Computed values

r²SCAN gives monoclinic Nb6C5 an elastic stiffness constant C44 of 181 GPa, an elastic stiffness constant C55 of 194 GPa, an elastic stiffness constant C66 of 164 GPa, an elastic stiffness constant C15 of -23.2 GPa, an elastic stiffness constant C25 of 25.2 GPa and an elastic stiffness constant C35 of 1.5 GPa. r²SCAN predicts that TaNiPd2 [I4/mmm] has an elastic stiffness constant C11 of 313 GPa, an elastic stiffness constant C12 of 213 GPa, an elastic stiffness constant C13 of 178 GPa, an elastic stiffness constant C33 of 351 GPa, an elastic stiffness constant C44 of 117 GPa and an elastic stiffness constant C66 of 151 GPa. r²SCAN gives tetragonal VRh6Zn [P4/mmm, no. 123] an elastic stiffness constant C11 of 356 GPa, an elastic stiffness constant C12 of 199 GPa, an elastic stiffness constant C13 of 198 GPa, an elastic stiffness constant C33 of 342 GPa, an elastic stiffness constant C44 of 144 GPa and an elastic stiffness constant C66 of 168 GPa. r²SCAN predicts that tetragonal MgTi2In4 [I4/mmm, no. 139] (remark: elastically unstable) has an elastic stiffness constant C11 of 60.7 GPa, an elastic stiffness constant C12 of 80.8 GPa, an elastic stiffness constant C13 of 56.6 GPa, an elastic stiffness constant C33 of 131 GPa, an elastic stiffness constant C44 of 53.2 GPa and an elastic stiffness constant C66 of 65.3 GPa. r²SCAN gives orthorhombic ScTiIr [Pnma, no. 62] an elastic stiffness constant C44 of 43.0 GPa, an elastic stiffness constant C55 of 29.1 GPa and an elastic stiffness constant C66 of 40.2 GPa. r²SCAN gives reidite (ZrSiO4) an elastic stiffness constant C16 of 28.5 GPa. r²SCAN gives orthorhombic YSc4O [Cmcm, no. 63] an elastic stiffness constant C11 of 82.4 GPa, an elastic stiffness constant C12 of 48.3 GPa, an elastic stiffness constant C13 of 43.6 GPa, an elastic stiffness constant C22 of 124 GPa, an elastic stiffness constant C23 of 25.3 GPa and an elastic stiffness constant C33 of 180 GPa. r²SCAN+rVV10 gives monoclinic GaTeSe2 [Pm, no. 6] an elastic stiffness constant C46 of 0.2 GPa. r²SCAN predicts that rhombohedral Sr3InAlO6 [R-3c, no. 167] has an elastic stiffness constant C11 of 215 GPa, an elastic stiffness constant C12 of 77.7 GPa, an elastic stiffness constant C13 of 52.2 GPa, an elastic stiffness constant C33 of 328 GPa, an elastic stiffness constant C44 of 58.1 GPa and an elastic stiffness constant C14 of 5.5 GPa. r²SCAN+rVV10 gives triclinic AsI3F6 [P-1, no. 2] an elastic stiffness constant C24 of 0.1 GPa, an elastic stiffness constant C25 of 0.5 GPa, an elastic stiffness constant C26 of 6.5 GPa, an elastic stiffness constant C34 of -4.0 GPa, an elastic stiffness constant C35 of 7.7 GPa and an elastic stiffness constant C36 of -0.3 GPa. r²SCAN predicts that Ca2CuTeO6 [P21/c] (remark: elastically unstable) has an elastic stiffness constant C11 of 207 GPa, an elastic stiffness constant C12 of 91.2 GPa, an elastic stiffness constant C13 of 95.2 GPa, an elastic stiffness constant C22 of 198 GPa, an elastic stiffness constant C23 of 102 GPa and an elastic stiffness constant C33 of 290 GPa. r²SCAN predicts that hexagonal Sc3In [P63/mmc, no. 194] has an elastic stiffness constant C11 of 120 GPa, an elastic stiffness constant C12 of 46.6 GPa, an elastic stiffness constant C13 of 35.1 GPa, an elastic stiffness constant C33 of 134 GPa and an elastic stiffness constant C44 of 46.5 GPa. r²SCAN gives triclinic Ag2InAsS4 [P1, no. 1] an elastic stiffness constant C24 of 3.4 GPa, an elastic stiffness constant C25 of 6.9 GPa, an elastic stiffness constant C26 of 3.6 GPa, an elastic stiffness constant C34 of -0.4 GPa, an elastic stiffness constant C35 of 5.6 GPa and an elastic stiffness constant C36 of 2.0 GPa. r²SCAN+rVV10 predicts that orthorhombic Y3Sb2Se [Immm, no. 71] has an elastic stiffness constant C11 of 126 GPa, an elastic stiffness constant C12 of 19.7 GPa, an elastic stiffness constant C13 of 65.6 GPa, an elastic stiffness constant C22 of 176 GPa, an elastic stiffness constant C23 of 18.7 GPa and an elastic stiffness constant C33 of 128 GPa. r²SCAN+U+rVV10 gives orthorhombic Li5CrI8 [Cmmm, no. 65] an elastic stiffness constant C44 of 13.6 GPa, an elastic stiffness constant C55 of 10.8 GPa and an elastic stiffness constant C66 of 13.6 GPa. r²SCAN gives rhombohedral CaGeF6 [R-3, no. 148] an elastic stiffness constant C11 of 31.8 GPa, an elastic stiffness constant C12 of -13.8 GPa, an elastic stiffness constant C13 of 13.1 GPa, an elastic stiffness constant C33 of 51.4 GPa, an elastic stiffness constant C44 of 35.2 GPa and an elastic stiffness constant C14 of -17.8 GPa. r²SCAN gives tetragonal Zr3Te [I-4, no. 82] an elastic stiffness constant C16 of -3.1 GPa. r²SCAN predicts that cubic Ti2CrPt [Fm-3m, no. 225] has an elastic stiffness constant C11 of 364 GPa, an elastic stiffness constant C12 of 120 GPa and an elastic stiffness constant C44 of 60.8 GPa. r²SCAN+rVV10 gives triclinic C10H6BrN3S [P-1, no. 2] an elastic stiffness constant C24 of -2.1 GPa, an elastic stiffness constant C25 of 0.6 GPa, an elastic stiffness constant C26 of -1.5 GPa, an elastic stiffness constant C34 of -5.9 GPa, an elastic stiffness constant C35 of 1.6 GPa and an elastic stiffness constant C36 of 0.3 GPa. r²SCAN+rVV10 gives C11H12ClN3O [P-1] an elastic stiffness constant C11 of 19.5 GPa, an elastic stiffness constant C12 of 6.2 GPa, an elastic stiffness constant C13 of 11.6 GPa, an elastic stiffness constant C22 of 32.1 GPa, an elastic stiffness constant C23 of 15.0 GPa and an elastic stiffness constant C33 of 30.3 GPa. r²SCAN gives orthorhombic ordered W0.75Mo0.25B [Imm2, no. 44] an elastic stiffness constant C11 of 592 GPa, an elastic stiffness constant C12 of 231 GPa, an elastic stiffness constant C13 of 229 GPa, an elastic stiffness constant C22 of 597 GPa, an elastic stiffness constant C23 of 229 GPa and an elastic stiffness constant C33 of 606 GPa. r²SCAN+rVV10 gives C20H15AuN2Sn [C2/c] an elastic stiffness constant C44 of 5.1 GPa, an elastic stiffness constant C55 of 6.5 GPa, an elastic stiffness constant C66 of 3.2 GPa, an elastic stiffness constant C15 of 0.8 GPa, an elastic stiffness constant C25 of -2.0 GPa and an elastic stiffness constant C35 of 11.6 GPa. r²SCAN+rVV10 predicts that monoclinic Y5SiSe5 [C2/m, no. 12] has an elastic stiffness constant C44 of 30.5 GPa, an elastic stiffness constant C55 of 54.1 GPa, an elastic stiffness constant C66 of 32.8 GPa, an elastic stiffness constant C15 of -16.0 GPa, an elastic stiffness constant C25 of 1.3 GPa and an elastic stiffness constant C35 of 16.8 GPa. r²SCAN predicts that orthorhombic LaIr2P [Cmcm, no. 63] has an elastic stiffness constant C44 of 87.2 GPa, an elastic stiffness constant C55 of 106 GPa and an elastic stiffness constant C66 of 67.8 GPa. r²SCAN predicts that orthorhombic TiCoPtCu [Pmmm, no. 47] has an elastic stiffness constant C11 of 261 GPa, an elastic stiffness constant C12 of 139 GPa, an elastic stiffness constant C13 of 153 GPa, an elastic stiffness constant C22 of 218 GPa, an elastic stiffness constant C23 of 118 GPa and an elastic stiffness constant C33 of 303 GPa. r²SCAN+rVV10 predicts that triclinic SeF [P1, no. 1] has an elastic stiffness constant C11 of 57.3 GPa, an elastic stiffness constant C12 of 9.3 GPa, an elastic stiffness constant C13 of 4.4 GPa, an elastic stiffness constant C22 of 19.2 GPa, an elastic stiffness constant C23 of 5.5 GPa and an elastic stiffness constant C33 of 21.3 GPa. r²SCAN gives rhombohedral CrB3 [R-3m, no. 166] an elastic stiffness constant C11 of 607 GPa, an elastic stiffness constant C12 of 112 GPa, an elastic stiffness constant C13 of 78.8 GPa, an elastic stiffness constant C33 of 225 GPa, an elastic stiffness constant C44 of 219 GPa and an elastic stiffness constant C14 of 16.1 GPa. r²SCAN+rVV10 gives C12H28N6NiS2 [P-1] an elastic stiffness constant C24 of -2.4 GPa, an elastic stiffness constant C25 of -2.7 GPa, an elastic stiffness constant C26 of 4.6 GPa, an elastic stiffness constant C34 of 0.6 GPa, an elastic stiffness constant C35 of 2.4 GPa and an elastic stiffness constant C36 of 2.0 GPa. r²SCAN+rVV10 gives tetragonal ordered Mg0.25Hg0.25Zn0.5Se [I-42m, no. 121] an elastic stiffness constant C11 of 73.5 GPa, an elastic stiffness constant C12 of 50.4 GPa, an elastic stiffness constant C13 of 51.1 GPa, an elastic stiffness constant C33 of 80.2 GPa, an elastic stiffness constant C44 of 28.0 GPa and an elastic stiffness constant C66 of 30.7 GPa. r²SCAN+U gives monoclinic ZrVSi2O7 [C2, no. 5] an elastic stiffness constant C11 of 285 GPa, an elastic stiffness constant C12 of 94.1 GPa, an elastic stiffness constant C13 of 117 GPa, an elastic stiffness constant C22 of 218 GPa, an elastic stiffness constant C23 of 137 GPa and an elastic stiffness constant C33 of 241 GPa. r²SCAN+rVV10 predicts that orthorhombic SnBr2 [Pnma, no. 62] has an elastic stiffness constant C44 of 10.8 GPa, an elastic stiffness constant C55 of 13.3 GPa and an elastic stiffness constant C66 of 6.7 GPa. r²SCAN predicts that A15 V3Ir has an elastic stiffness constant C11 of 489 GPa, an elastic stiffness constant C12 of 141 GPa and an elastic stiffness constant C44 of 113 GPa.